First-principles data

Compound & Space group & Case & Functional & Remark & Result \\
\hline
attack of H3PO4(aq) that breaks the Si–N bond of Si(OH)3-NH2 (a cluster representing silicon nitride) & - & 1 M etchant, 6 more waters treated explicitly, associative channel & ωB97M-V/C-PCM//B3LYP-D4 & this method missed its lab check; the vibrations don't confirm a saddle & Gibbs free energy change at 25 °C from the separated reactants to transition state 1 (Si-O bond-forming step) 5.2 kJ mol⁻¹ \\
transition state in the aqueous cleavage of the Ge-H bond of GeH2(GeH3)-H (a cluster model of germanium) by HF with H3O⁺ & - & 3 further explicit waters, etchant at 1 mol/L, its parts already together, direct path with no adduct; at this point: Ge-F forms, Ge-H breaks and 3 H transfers & B3LYP-D4/C-PCM & - & Ge-H bond distance (bond to the leaving group) 1.776 Å; magnitude of the imaginary wavenumber 817 cm⁻¹; Ge···F distance for the bond being formed 2.178 Å; angle between the forming bond and the leaving-group bond 175 ° \\
Ge (Fd-3m) doped with 0.781 at.% substitutional V (3.4×10²⁰ cm⁻³) & - & periodic dopants in charge state q = 0, undoped lattice parameters from r2SCAN, w/o SOC, CB edge taken as E_c(L) & TASK on r²SCAN geometries & not checked against measurements & ε_v − ε_F 0.194 eV; ε_c − ε_F 1.059 eV \\
otherwise bare InP(110) & - & reaction CH3* + H* → CH4(g) (recombinative desorption) at two bonded surface atoms (In-CH3 and P-H), surface cell area 1.47 nm² & ωB97M-V//r²SCAN+rVV10 & r2SCAN+rVV10 missed its lab check on barriers; a higher saddle may lie on the way & activation energy 2.06 eV; reverse barrier from the adsorbed products 2.31 eV \\
Mo((CH3)3CN)2Cl2* → Mo((CH3)3CN)Cl2* + (CH3)3CN* on Mo(110) with 6.8 Cl nm⁻² preadsorbed & - & 1.75 nm² surface supercell & rev-vdW-DF2 & this method missed its lab check on clean surfaces' barriers & transition-state energy referenced to the vapour-phase reactant -1.25 eV; ΔE_TS relative to the clean surface (gas-phase reference for both) 3.85 eV \\
bare GaN(10-10) & - & C atom (bonded to O and 2 C, and to N of the surface) of intact adsorbed acetylacetone (enol), coverage 1.01 per nm² & r²SCAN ΔSCF on r²SCAN+rVV10 geometries & not checked against measurements; at best metastable, as a reacted form is lower & ΔE_b(C 1s) relative to the C site in an isolated Hacac molecule bonded to O and 2 C (non-H neighbors at 1.31, 1.38 and 1.49 Å) -0.64 eV; initial-state part of the C 1s shift (relative to C bonded to O and 2 C in gaseous Hacac, 1.31, 1.38 and 1.49 Å from its heavy neighbours) 0.92 eV; final-state (screening) part of the C 1s shift (relative to C bonded to O and 2 C in gaseous Hacac, 1.31, 1.38 and 1.49 Å from its heavy neighbours) -1.56 eV \\
bare Al(111) surface & - & band of the bend of CH bonded to two C (mixed with the C-C stretch of CH bonded to two C; the 4th highest in wavenumber of 6 such; one mode per cell) at the reacting site after the step RuCp2 → Ru(C5H5)* + C5H5*, 1.1 nm² supercell & r²SCAN+rVV10 & the product may have lower forms & relative contribution of the named vibration to the band 56 % \\
Ge•(Si₂Ge) dangling bond near the relaxed Si0.25Ge0.75(001)/SiO2 boundary & - & 0.9 Å into the Si0.25Ge0.75 from interface 1, total charge 0, reaction: Ge• + H2O → Ge-OH + H & LC-ωPBE & one path at one site in one model; the released atom ends up bonded, not free; the products have a lower arrangement; not checked against measurements & energy change from the isolated neutral dangling bond and gaseous H2O to the final state 0.69 eV \\
polar orthorhombic (Pca21) HfO2 with La on 6.25% of the cation sites and Nb on 6.25% of the cation sites & - & Hf28La2Nb2O64 SQS supercell, one configuration, matched to the polar phase's (001) plane at 0% biaxial strain, own lowest-energy orientation & HSE06 on r²SCAN+rVV10 geometries & not checked against measurements & top of the occupied states relative to that of the polar orthorhombic Pca2_1 film, anion-aligned 0.00 eV; conduction band edge relative to that of the polar Pca21 film, with levels aligned at the anions 0.00 eV \\
gas-phase conversion of Ir(OH)3F3 to Ir(OH)4F2 via protonolysis by H2O with release of HF & - & - & ωB97M-V//ωB97X-D3(BJ) & - & Eckart tunneling correction factor for the highest transition state at 100 °C 1; Eckart tunneling correction factor for the highest transition state at 200 °C 1; Eckart tunneling correction factor for the highest transition state at 300 °C 1; Eckart tunneling correction factor for the highest transition state at 400 °C 1 \\
bare Rh(111) surface & - & band of the umbrella of CH3 bonded to three Rh (one mode per cell) at the reacting site after the step InMe3 → InMe2* + Me*, 1.0 nm² supercell & rev-vdW-DF2 & such values missed their lab check in r2SCAN+rVV10; the product may have lower forms & ω_harm 1160 cm⁻¹ \\
HCl adsorbed on Ru/Si-terminated CsCl-type RuSi(110) precovered with 8.2 Cl per nm² & - & 0.97 nm² cell & RPBE//rev-vdW-DF2 & the same calculation in rev-vdW-DF2 missed its lab check on clean surfaces; the surface itself rearranges; the layer has a lower arrangement that the search missed; the search may have missed a lower arrangement of the layer; it binds differently on the clean surface & coverage-induced change in adsorption energy from the clean surface (positive if weaker) -0.19 eV \\
bare (1-102) surface of α-Al2O3 & - & ordered monolayer of the phosphonic acid C4H11O3P (R-PO(OH)2 → RPO3H* + H*, R = butyl, H* on a surface anion), 4.11 molecules/nm², 1 per cell & optB88-vdW on rev-vdW-DF2 geometries & not checked against measurements & reaction energy per molecule relative to the uncoated surface and gas-phase molecules (negative = favorable) -4.51 eV \\
an α-In2Se3-type monolayer of In2SSe2 (S-In-Se-In-Se from the bottom) & - & relaxed from a polar start, fourfold metal below and sixfold above & PBEsol & not checked against measurements; another form is lower than the polar one & valence band maximum with respect to the top-surface vacuum level -6.237 eV; E_C − E_vac,top -5.737 eV \\
intermediate in the aqueous cleavage of the Ge-O bond of Ge(GeH3)2(OH)-OGeH3 (a cluster model of germanium's native oxide) by OH⁻ & - & 3 further explicit waters, etchant at 1 mol/L, associative path; at this point: adduct & ωB97M-V/SMD//B3LYP-D4 & - & Ge(central)–O(leaving) Wiberg index 0.43; intrinsic atomic orbital partial charge on the central germanium atom 0.94 e; IAO atomic charge on the departing O atom -0.92 e \\
gas-phase reaction between IrH(PF3)4 and CH3 yielding Ir(PF3)4 and CH4 by abstraction & - & - & ωB97M-V//ωB97X-D3(BJ) & this method missed its lab check on transition metals' reaction enthalpies; strong spin-orbit coupling is left out & ΔH_rxn at 298 K -87.1 kJ mol⁻¹; ΔG of reaction at 100 °C and 1 bar -85.8 kJ mol⁻¹; ΔG of reaction at 200 °C and 1 bar -85.0 kJ mol⁻¹; ΔG of reaction at 300 °C and 1 bar -83.9 kJ mol⁻¹; ΔG of reaction at 400 °C and 1 bar -82.7 kJ mol⁻¹ \\
Si dangling bond with two Si and one O back bonds near the Si(001)/HfO2 interface & - & 0.4 Å into the Si from interface 1, the upper (001) face of Si against HfO2, total charge 0, reaction: Si-H + H′2 → Si-H′ + HH′ & r2SCAN & one path at one site in one model; the products have a lower arrangement; only H's modes are counted; the same calculation in HSE06 missed its lab check & zero-point energy contribution to the forward reaction barrier for hydrogen (¹H) -0.035 eV; zero-point energy of the transition state minus that of the reactant state, with deuterium -0.025 eV; zero-point energy correction to the reverse barrier for hydrogen -0.035 eV; ΔZPE of the reverse barrier with deuterium -0.025 eV; ZPE correction to ΔE_rxn with ordinary hydrogen (protium) 0.000 eV; ZPE correction to ΔE_rxn with D in place of H 0.000 eV \\
ligand exchange between [TiO(OH)4]²⁻ and C6H6O3 in water (yielding [TiO(C6H5O3)(OH)3]²⁻ + H2O) & - & ligand, in any protonation state: maltolate & r²SCAN-D4/SMD//B3LYP-D4 with no outer waters & not checked against measurements, and ωB97M-V/SMD's mean absolute error on binding constants is 9.3 log units & decimal logarithm of the equilibrium constant K at 25 °C 6.4 \\
substitutional Cl at the O site in low-density amorphous InGaZnO4 (ρ = 5.24 g/cm³) & - & avg. over sites & HSE06 (relaxed in HSE06) + transition-state theory with r²SCAN prefactors & a learned potential made the glass; not checked against measurements; only 4 of 8 sites gave a value; a lower hop is often missed; one hop doesn't show how mobile it is & lg of the lowest-barrier Cl migration-hop rate in s⁻¹, charge +1, at 100 °C -6.9; lg of the lowest-barrier Cl migration-hop rate in s⁻¹, charge +1, at 250 °C -1.2; lg of the lowest-barrier Cl migration-hop rate in s⁻¹, charge +1, at 400 °C 2.0 \\
a shorted capacitor of wurtzite Ga0.67Sc0.33N (0001) between V-ended VN(111) electrodes & - & 8 cation planes thick, ordered alloy with zigzag chains of the rarer cation, rock-salt VN strained to fit the film, single domain, planes counted from the interface that the polarization points away from & r²SCAN+rVV10 & not checked against measurements; an interface reacted & avg. cation Bader charge, cation plane no. 7 1.25 e; avg. cation Bader charge, cation plane no. 8 0.65 e \\
nitrogen dangling bond with three Al neighbours plus an added F atom, near the interface of an Al2O3 on Al0.25Ga0.75N(0001) stack & - & 1.3 Å deep in Al0.25Ga0.75N, interface 2, N-face (000-1) Al0.25Ga0.75N/Al2O3 & HISS & one site in one model; the site was built around H, so may be tight; a lower structure may be missing; the passivant doesn't stay bonded at the defect; the defect moves or rebonds away from this site; not checked against measurements & energy gain on capture of a free F atom (positive if bound) without change of the charge state -1 2.54 eV; F binding energy E_b (free-atom reference, positive if bound, E_F at Al0.25Ga0.75N midgap) 2.54 eV; F binding energy relative to the gas-phase atom (positive when bound, electron chemical potential at the Al0.25Ga0.75N CBM) 4.70 eV \\
slab model of the tetragonal Hf0.5Zr0.5O2 (001) surface (P42/nmc, free-standing, 6 cation layers) & - & Miller indices referred to a 3.6 × 3.6 × 5.2 Å cell, alternating Hf and Zr planes, 2 O adsorbed as peroxide per 26 Å² cell on each surface & r²SCAN+rVV10 & not checked against measurements; the bare film is only metastable; it may have no barrier to the lower form; only metastable & adsorption energy per O atom as peroxide, relative to the bare film and O2 (negative if favorable) 0.296 eV; Δ(E_vac − E_VBM) relative to the bare film (bulk VBM, mean of the two faces) 1.18 eV \\
transition state for the gas-phase silylation reaction SiH2I2 + SiH2Cl2 → SiH2ISiHCl2 + HI & - & on the singlet surface & ωB97X-D3(BJ) & - & breaking Si–I bond length 2.88 Å; Mayer bond index of the breaking Si···I bond 0.55; breaking H–Si bond length 1.76 Å; Mayer bond index of the breaking H···Si bond 0.32; forming Si–Si bond length 2.61 Å; Si-Si Mayer bond order (forming bond) 0.46 \\
polar orthorhombic (Pca21) ZrO2 with Ca on 3.12% of the cation sites, compensating vacancies on 1.56% of the O sites and uncompensated vacancies on 3.12% of the O sites & - & stress-free, one quasi-random Zr31CaO61 cell, uniform polarization reversal with oxygen crossing the cation planes, through Pbcm & PBEsol & the same calculation in r2SCAN+rVV10 missed its lab check; real films switch at far lower fields & forward-switching intrinsic E_c, from the steepest gradient of the energy–polarization path 13.7 MV/cm; E_c,int from the path's maximum slope, backward direction 13.1 MV/cm \\
Si0.5Ge0.5(100) with each dimer's Si capped by OH and its Ge by H, in an anti-aligned (alternating-side) pattern along the row & - & recoil ejection of Si(OH) from the surface, recoil group: whole Si(OH), direction: outward normal, Si-Ge bonds to surface: 3, depth of group's Si below highest atom: 2.10 Å, cell: 1.22 nm², temperature: 0 K & r²SCAN+rVV10 on r²SCAN geometries & not checked against measurements & energy cost of removing a neutral Si(OH) group with both fragment and surface held rigid 5.90 eV \\
bare Ir(111) surface & - & band of the symmetric C-H stretch of CH3 bonded to C (the higher in wavenumber of 2 such; one mode per cell) at the reacting site after the step ZnEt2 → ZnEt* + Et*, 1.0 nm² supercell & PBEsol & not checked against measurements; the product may have lower forms & infrared band strength per cell for out-of-plane polarisation 8.2 km/mol \\
amorphous In-Zn oxide (In:Zn = 5:1) & - & O atom (neighbours Zn at 1.90 Å (which has 4 O), In at 2.14 Å (5 O), In at 2.17 Å (6 O), In at 2.48 Å (7 O); 3.91 Å from the defect) at an O vacancy holding one H (charge -1; as H on metal; the missing O was bonded to 3 In; nearest metals In at 1.9 Å, In at 2.0 Å, In at 3.4 Å, In at 3.5 Å and Zn at 3.5 Å) & r2SCAN & such values missed their lab check; a learned potential made the glass; it may ionize in a larger cell; metals trap two of the electrons, and in HSE06 such forms are almost never as stable as charge +1 & ¹⁷O quadrupole coupling C_Q (eQV_zz/h) 2.74 MHz; quadrupolar asymmetry parameter η_Q 0.23 \\
TaN & P-6m2 & In migration by the vacancy mechanism, on N's site, paired with a vacancy of N & r2SCAN & not checked against measurements; a structure wasn't relaxed in its final electronic state; activation energies built on it missed their lab check & in-plane migration barrier, (001) plane 4.26 eV; upper bound on the migration barrier for three-dimensional diffusion 4.80 eV; energy of the highest solute–vacancy exchange transition state above the lowest-energy solute–vacancy pair 2.53 eV \\
hexagonal 2H-MoSe2 (P63/mmc) with Mo sites 4.17% occupied by Zr (6.7×10²⁰ dopants/cm³) & - & bulk layered structure, periodically repeated neutral impurities, r2SCAN+rVV10 lattice of the pure host, spin-orbit coupling not included & LAK on r²SCAN+rVV10 geometries & not checked against measurements & dopant-induced VB edge shift (host-core reference) 0.121 eV; Bloch character retained by the valence band edge 86 %; VBM weight on Zr 3.2 %; conduction-band shift ΔE_c relative to the undoped crystal, aligned at the host cores 0.043 eV; Bloch spectral weight of the CB edge 95 %; Zr share of the CB edge 0.3 % \\
KTaO3 crystallized in a perovskite lattice & - & (110) film at +2% biaxial strain, space group Cmm2, pseudocubic axes a ≤ b, single domain at 0 K and fixed strain & PBEsol & the same calculation in r2SCAN+rVV10 missed its lab check; the cell is polar, so this may be a frozen ferroelectric's response; the soft mode is very sensitive to the pseudopotentials & lowest principal static k-value 35.1; middle eigenvalue of the static dielectric tensor 194; maximum principal static relative permittivity 315 \\
Zr & P63/mmc & vacancy-mediated migration of La, substitutional on the Zr site, paired with V_Zr & PBEsol on r²SCAN geometries & not checked against measurements & migration barrier in all three dimensions 0.80 eV; energy of the highest solute–vacancy exchange transition state above the lowest-energy solute–vacancy pair 0.83 eV; binding energy of the solute–vacancy pair (positive values mean binding) 0.47 eV \\
Ta & Im-3m & interstitial sulfur atom at the 1/2⟨111⟩ screw dislocation, slip vector 1/2⟨111⟩, line sense along ⟨111⟩, one defect per 8.5 Å of dislocation length & PBEsol & the same calculation in r2SCAN missed its lab check & binding energy to the dislocation (positive = attractive) 0.83 eV \\